compound, space group, method, result
tetragonal Al2Pd2Ca, "I4/mmm, no. 139", r2SCAN, EFG V_zz (Ca) 0.64 ×10²¹ V/m²; EFG asymmetry parameter η at the Ca site 0.00; magnitude of C_Q(Ca) 0.631 MHz; highest nuclear quadrupole resonance frequency of calcium 0.135 MHz
triclinic Pu2NaF8, "P-1, no. 2", r2SCAN+U, EFG V_zz (Na) -1.25 ×10²¹ V/m²; EFG asymmetry parameter η at the Na site 0.33; magnitude of C_Q(Na) 3.15 MHz; highest nuclear quadrupole resonance frequency of sodium 1.61 MHz
tetragonal AgIr3La2Ge4, "P-4m2, no. 115", r2SCAN, EFG V_zz (La) 5.15 ×10²¹ V/m²; EFG asymmetry parameter η at the La site 0.88; magnitude of C_Q(La) 25.6 MHz; highest nuclear quadrupole resonance frequency of lanthanum 5.03 MHz; EFG V_zz (Ag) 7.21 ×10²¹ V/m²; EFG asymmetry parameter η at the Ag site 0.00
cubic SnCaCs2F6, "Fm-3m, no. 225", r2SCAN, EFG V_zz (Cs) 0.00 ×10²¹ V/m²; EFG V_zz (Ca) 0.00 ×10²¹ V/m²; EFG V_zz (Sn) 0.00 ×10²¹ V/m²; EFG V_zz (F) 2.84 ×10²¹ V/m²; EFG asymmetry parameter η at the F site 0.00
monoclinic W2Sc2C3, "C2/m, no. 12", r2SCAN, EFG V_zz (Sc) 1.59 ×10²¹ V/m²; EFG asymmetry parameter η at the Sc site 0.04; magnitude of C_Q(Sc) 8.44 MHz; highest nuclear quadrupole resonance frequency of scandium 1.81 MHz; EFG V_zz (W) -41.5 ×10²¹ V/m²; EFG asymmetry parameter η at the W site 0.48
EuZnB5O10, P21/c, r2SCAN, EFG V_zz (Zn) 5.02 ×10²¹ V/m²; EFG asymmetry parameter η at the Zn site 0.41; magnitude of C_Q(Zn) 14.8 MHz; highest nuclear quadrupole resonance frequency of zinc 4.31 MHz
tetragonal CrTl4Br6, "P4/mnc, no. 128", r2SCAN+U+rVV10, EFG V_zz (Tl) 5.23 ×10²¹ V/m²; EFG asymmetry parameter η at the Tl site 0.72; EFG V_zz (Cr) 8.10 ×10²¹ V/m²; EFG asymmetry parameter η at the Cr site 0.00; magnitude of C_Q(Cr) 29.4 MHz; highest nuclear quadrupole resonance frequency of chromium 14.7 MHz
monoclinic C4H9NO, "P21/c, no. 14", r2SCAN+rVV10, EFG V_zz (O) -13.5 ×10²¹ V/m²; EFG asymmetry parameter η at the O site 0.54; magnitude of C_Q(O) 8.38 MHz; highest nuclear quadrupole resonance frequency of oxygen 2.39 MHz; EFG V_zz (N) -5.65 ×10²¹ V/m²; EFG asymmetry parameter η at the N site 0.35
Ni8Ge2P, Immm, r2SCAN, EFG V_zz (Ge) -4.43 ×10²¹ V/m²; EFG asymmetry parameter η at the Ge site 0.36; magnitude of C_Q(Ge) 21.0 MHz; highest nuclear quadrupole resonance frequency of germanium 3.46 MHz; EFG V_zz (P) 4.76 ×10²¹ V/m²; EFG asymmetry parameter η at the P site 0.01
Y2ScGaO, P4/mmm, r2SCAN, EFG V_zz (Y) -2.98 ×10²¹ V/m²; EFG asymmetry parameter η at the Y site 0.18; EFG V_zz (Sc) -5.41 ×10²¹ V/m²; EFG asymmetry parameter η at the Sc site 0.00; magnitude of C_Q(Sc) 28.8 MHz; highest nuclear quadrupole resonance frequency of scandium 6.17 MHz
monoclinic NpAsSe, "P21/m, no. 11", r2SCAN, EFG V_zz (As) -30.7 ×10²¹ V/m²; EFG asymmetry parameter η at the As site 0.30; magnitude of C_Q(As) 231 MHz; highest nuclear quadrupole resonance frequency of arsenic 117 MHz; EFG V_zz (Se) -2.60 ×10²¹ V/m²; EFG asymmetry parameter η at the Se site 0.41
LaRh2Sb, Pnma, r2SCAN, EFG V_zz (La) 5.85 ×10²¹ V/m²; EFG asymmetry parameter η at the La site 0.62; magnitude of C_Q(La) 29.2 MHz; highest nuclear quadrupole resonance frequency of lanthanum 5.99 MHz; EFG V_zz (Rh) 5.67 ×10²¹ V/m²; EFG asymmetry parameter η at the Rh site 0.61
rhombohedral Al2IrSr, "R3m, no. 160", r2SCAN, EFG V_zz (Sr) -10.6 ×10²¹ V/m²; EFG asymmetry parameter η at the Sr site 0.00; magnitude of C_Q(Sr) 78.2 MHz; highest nuclear quadrupole resonance frequency of strontium 13.0 MHz
cubic Mg3Si6P8, "P4332, no. 212", r2SCAN, EFG V_zz (Si) 3.14 ×10²¹ V/m²; EFG asymmetry parameter η at the Si site 0.76
tetragonal Ni2ZnO4, "I41/amd, no. 141", r2SCAN+U, EFG V_zz (Zn) -1.07 ×10²¹ V/m²; EFG asymmetry parameter η at the Zn site 0.00; magnitude of C_Q(Zn) 3.15 MHz; highest nuclear quadrupole resonance frequency of zinc 0.946 MHz; EFG V_zz (Ni) -4.76 ×10²¹ V/m²; EFG asymmetry parameter η at the Ni site 0.28
monoclinic TlRbCsBr3, "P21/m, no. 11", r2SCAN+rVV10, EFG V_zz (Cs) -1.06 ×10²¹ V/m²; EFG asymmetry parameter η at the Cs site 0.94; magnitude of C_Q(Cs) 0.088 MHz; highest nuclear quadrupole resonance frequency of cesium 0.017 MHz; EFG V_zz (Rb) -2.23 ×10²¹ V/m²; EFG asymmetry parameter η at the Rb site 0.08